Computed values

At the LDA level, FeRuNi2 (Fm-3m) (remark: not the ground state; doubtful) shows a magnetic moment of 0.34 Bohr magnetons per atom.